Simulation summary

With HSEsol, we obtain for a neutral Sb-on-Sc antisite (site 1 of 2) in a sheet of Sc2Bi2Sb2Te9 (30-atom cell) (remark: doubtful) an E_vac − E_CBM of 4.16 eV.
With PBEsol, we obtain for Fr3FeF6(110) [Fm-3m] (film thickness 13.5 Å) an E_vac − E_CBM of 3.44 eV.
With LDA, we obtain for BiIn3Se6(010) [P2_1/m] (film thickness 4.1 Å) an E_vac − E_CBM of 4.31 eV.
Calculations on a 2D slab of P2WO8 with r2SCAN yield an E_vac − E_CBM of 8.09 eV.
Calculations on BeZn3S2Se2(11-20) [R3m] (film thickness 3.8 Å) with HSE03 yield an E_vac − E_CBM of 2.85 eV.
With r2SCAN, we obtain for the (100) surface of Rb2NbO3F [I4mm] (10.0 Å film) an E_vac − E_CBM of 2.99 eV.
With r2SCAN, we obtain for LaPdP(11-20) [P6_3/mmc] (film thickness 4.2 Å) an E_vac − E_CBM of 3.00 eV.
Calculations on Bi2Te2Se(100) [P2_1/m] (film thickness 12.3 Å) with HSE06 yield an E_vac − E_CBM of 4.47 eV.
With r2SCAN, we obtain for BaSe2S(100) [P-42_1m] (film thickness 14.1 Å) an E_vac − E_CBM of 3.95 eV.
With LDA, we obtain for the (100) surface of Na2CdTiO4 [I-4] (12.7 Å film) an E_vac − E_CBM of 4.00 eV.
Calculations on CsAuC2(110) [P4/mmm] (film thickness 10.0 Å) with r2SCAN+rVV10+SOC yield an E_vac − E_CBM of 2.79 eV.
Calculations on Sr2Fe2OSe2F2(100) [I4/mmm] (film thickness 4.0 Å) with HSE06 yield an E_vac − E_CBM of 3.28 eV.
Calculations on the (010) surface of ThZrTiO6 [Cm] (3.9 Å film) with PBEsol yield an E_vac − E_CBM of 3.04 eV.
Calculations on MgCd2Se3(100) [C2/m] (film thickness 11.8 Å) with mTASK yield an E_vac − E_CBM of 3.06 eV.
With HSE06, we obtain for a 2D slab of AgP2VS6 (remark: not the ground state) an E_vac − E_CBM of 5.07 eV.
Calculations on Fr5HF4(100) [I4/m] (film thickness 9.7 Å) with HSE12+SOC yield an E_vac − E_CBM of 0.59 eV.
Calculations on Fr2AgAuCl6(100) [I4/mmm] (film thickness 7.2 Å) with PBEsol yield an E_vac − E_CBM of 4.95 eV.
Calculations on RbHgBiBr6(11-20) [P312] (film thickness 14.6 Å) with LDA yield an E_vac − E_CBM of 4.31 eV.
Calculations on PbClI(100) [P4/nmm] (film thickness 9.5 Å) with LDA yield an E_vac − E_CBM of 4.16 eV.
Calculations on Ba5Sb4(001) [Cmce] (film thickness 13.5 Å) with HSE06 yield an E_vac − E_CBM of 1.62 eV.
With HSE06, we obtain for the (100) surface of KAuSe [Cmcm] (9.7 Å film) an E_vac − E_CBM of 2.28 eV.
With LAK, we obtain for Mg2GeSe4(101) [I-42m] (film thickness 15.7 Å) an E_vac − E_CBM of 3.99 eV.
With LDA, we obtain for the (010) surface of monoclinic ScOF [P21/c] (5.1 Å film) an E_vac − E_CBM of 1.49 eV.
Calculations on a sheet of Bi3InSb2Te9 [Cm] (2 layers) with LDA (remark: doubtful) yield an E_vac − E_CBM of 4.84 eV.